Crystal  Case  Theory  Remark  Result
clean rutile TiO$_2$(110)  ordered monolayer of the thiol C12H10S (R-SH → RS* + H*, R = biphenyl-4-yl, H* on a surface anion), grafting density 3.49 molecules/nm², 2 per simulation cell  rev-vdW-DF2  not checked against measurements; sensitive to the slab's thickness  SAM formation energy per molecule vs the unfunctionalized surface and gas-phase precursor (negative if exothermic) -1.30 eV; SAM formation energy per area vs the unfunctionalized surface and gas-phase precursor (favorable when negative) -4.5 eV/nm²
bare ZnO(10-10) in the wurtzite structure  ordered monolayer of the carboxylic acid C13H10O2 (R-COOH → RCOO* + H*, R = biphenyl-4-yl, H* on a surface anion), grafting density 2.39 molecules/nm², 2 per simulation cell  r2SCAN+rVV10 on rev-vdW-DF2 geometries  not checked against measurements  SAM formation energy per molecule vs the unfunctionalized surface and gas-phase precursor (negative if exothermic) -3.19 eV
4H-polytype SiC(0001) with every topmost Si atom bearing one OH  ordered monolayer of the silanetriol C11H24O3Si (O-H* + R-Si(OH)3 → O-Si(OH)2R* + H2O, R = undec-10-enyl), grafting density 4.88 molecules/nm², 2 per simulation cell  BEEF-vdW on rev-vdW-DF2 geometries  not checked against measurements; on the hexagonally stacked one of this polytype's two terraces; the silanes aren't cross-linked  SAM formation energy per molecule vs the unfunctionalized surface and gas-phase precursor (negative if exothermic) 0.07 eV
unmodified aluminum (111)  ordered monolayer of the thiol C4H10S (R-SH → RS* + ½ H2, R = butyl), grafting density 4.84 molecules/nm², 1 per simulation cell  r2SCAN+rVV10 on rev-vdW-DF2 geometries  not checked against measurements; a thicker slab binds a little more weakly  SAM formation energy per molecule vs the unfunctionalized surface and gas-phase precursor (negative if exothermic) -1.37 eV
clean GaN(10-10) surface  ordered monolayer of the thiol C11H24OS (R-SH → RS* + H*, R = 11-hydroxyundecyl, H* on a surface anion), grafting density 4.06 molecules/nm², 2 per simulation cell  rev-vdW-DF2  not checked against measurements  SAM formation energy per molecule vs the unfunctionalized surface and gas-phase precursor (negative if exothermic) -3.68 eV; SAM formation energy per area vs the unfunctionalized surface and gas-phase precursor (favorable when negative) -14.9 eV/nm²
bare Pt(111)  ordered monolayer of the alcohol C18H38O (R-OH → RO* + ½ H2, R = octadecyl), 4.28 molecules per nm², 2 per cell  r2SCAN+rVV10 on rev-vdW-DF2 geometries  not checked against measurements  SAM formation energy per molecule vs the unfunctionalized surface and gas-phase precursor (negative if exothermic) -1.14 eV; work function of the bare surface 5.84 eV
unmodified copper (100)  ordered monolayer of the sulfonic acid C10H5F17O3S (R-SO3H → RSO3* + ½ H2, R = 1H,1H,2H,2H-perfluorodecyl), grafting density 2.25 molecules/nm², 1 per simulation cell  r2SCAN+rVV10 on rev-vdW-DF2 geometries  not checked against measurements  SAM formation energy per molecule vs the unfunctionalized surface and gas-phase precursor (negative if exothermic) -2.32 eV; work function of the bare surface 4.65 eV
unmodified nickel (111)  ordered monolayer of the carboxylic acid C3H6O2 (R-COOH → RCOO* + ½ H2, R = ethyl), grafting density 5.5 molecules/nm², 2 per simulation cell  r2SCAN+rVV10 on rev-vdW-DF2 geometries  not checked against measurements  SAM formation energy per molecule vs the unfunctionalized surface and gas-phase precursor (negative if exothermic) -1.27 eV; work function of the bare surface 5.02 eV